| compound | system | functional | remark | segregation energy from a substitutional site in bulk MoSi2 (negative if bound) [eV] |
|---|---|---|---|---|
| Al substituting on the Mo site at the (211) twin interface in C11b-type MoSi2 | Mo-site substitution, d = 1.6 Å from the GB plane, GB area per solute 0.85 nm² | r2SCAN meta-GGA | not checked against measurements | -1.69 |